DFT results

Task: estimate the r²SCAN result for RuHfZnO6 in P-1, no. 2.
Answer: density 7.23 g/cm³, cohesive energy 5.43 eV/atom and states at Fermi level 0.155 per eV per atom

Q: What does r²SCAN give for IrTiO4 in P2/c, no. 13?
A: The net moment is 0.00 μB/atom.